First-principles data

r2SCAN shifted to the HSE06 gap predicts that HgRu2O6 [P-31m] has a static refractive index n(0) of 3.12, an ion-clamped dielectric constant of 9.73, a refractive index at a wavelength of 589 nm of 4.16, a birefringence Δn at long wavelengths of 0.528, a 589 nm birefringence of 1.132 and an absorption threshold for vertical transitions at α = 1 μm⁻¹ of 1.68 eV. DFT-r2SCAN gives Mg4Pd3Ag [R-3m] a λ_dip (reflectance) of 460 nm and a dip reflectance of 46 %.